G₀W₀@HSE06 with spin-orbit coupling gives zincblende mercury(II) selenide an E_inv (G0W0, negative for inverted bands) of -0.32 eV and an energy margin of the topological classification (G0W0) of 0.32 eV.

G₀W₀@HSE06 with spin-orbit coupling predicts that hexagonal intermetallic NaCdBi in P6₃mc, no. 186 has an E_inv (G0W0, negative for inverted bands) of -0.38 eV, an energy margin of the topological classification (G0W0) of 0.38 eV and a persistent inversion energy in the single-shot GW approximation of 0.00 eV.

G₀W₀@HSE06 with spin-orbit coupling predicts that tetragonal AgIn₂SbTe₂ in I4̄m2, no. 119 has an E_inv (G0W0, negative for inverted bands) of 0.47 eV, an energy margin of the topological classification (G0W0) of 0.47 eV and a persistent inversion energy in the single-shot GW approximation of 0.47 eV.

G₀W₀@HSE06 with spin-orbit coupling predicts that monoclinic Pb₆Se₅ (lead selenide) in C2/m, no. 12 has an E_inv (G0W0, negative for inverted bands) of -0.42 eV, an energy margin of the topological classification (G0W0) of 0.00 eV and a persistent inversion energy in the single-shot GW approximation of 0.00 eV.

G₀W₀@HSE06 with spin-orbit coupling gives hexagonal intermetallic NaZnBi in P6₃mc, no. 186 an E_inv (G0W0, negative for inverted bands) of -0.41 eV, an energy margin of the topological classification (G0W0) of 0.41 eV and a persistent inversion energy in the single-shot GW approximation of -0.41 eV.

G₀W₀@HSE06 with spin-orbit coupling predicts that cubic TlAs (thallium arsenide) in F4̄3m, no. 216 has an E_inv (G0W0, negative for inverted bands) of -1.74 eV, an energy margin of the topological classification (G0W0) of 0.56 eV and a persistent inversion energy in the single-shot GW approximation of -0.56 eV.

G₀W₀@HSE06 with spin-orbit coupling predicts that rhombohedral thallium antimony ditelluride (TlSbTe₂) in R3̄m, no. 166 has an E_inv (G0W0, negative for inverted bands) of 0.12 eV, an energy margin of the topological classification (G0W0) of 0.12 eV and a persistent inversion energy in the single-shot GW approximation of 0.12 eV.

G₀W₀@HSE06 with spin-orbit coupling gives α-trimagnesium dibismuthide in P3̄m1, no. 164 an E_inv (G0W0, negative for inverted bands) of 0.05 eV, an energy margin of the topological classification (G0W0) of 0.05 eV and a persistent inversion energy in the single-shot GW approximation of 0.05 eV.

G₀W₀@HSE06 with spin-orbit coupling predicts that trigonal Ge₂As₂Te₅ in P3̄m1, no. 164 has an E_inv (G0W0, negative for inverted bands) of 0.48 eV and an energy margin of the topological classification (G0W0) of 0.48 eV.

G₀W₀@HSE06 with spin-orbit coupling predicts that LiSnAs in R-3m has an E_inv (G0W0, negative for inverted bands) of 0.07 eV, an energy margin of the topological classification (G0W0) of 0.07 eV and a persistent inversion energy in the single-shot GW approximation of 0.07 eV.

G₀W₀@HSE06 with spin-orbit coupling predicts that monoclinic W₂Al₄Si (tungsten aluminum silicide) in C2/m, no. 12 has an E_inv (G0W0, negative for inverted bands) of 0.20 eV, an energy margin of the topological classification (G0W0) of 0.20 eV and a persistent inversion energy in the single-shot GW approximation of 0.20 eV.

G₀W₀@HSE06 with spin-orbit coupling predicts that hexagonal-diamond germanium in P6₃/mmc, no. 194 has an E_inv (G0W0, negative for inverted bands) of 0.48 eV and an energy margin of the topological classification (G0W0) of 0.48 eV.

G₀W₀@HSE06 with spin-orbit coupling gives CdO in Pm-3m an E_inv (G0W0, negative for inverted bands) of 0.73 eV and an energy margin of the topological classification (G0W0) of 0.73 eV.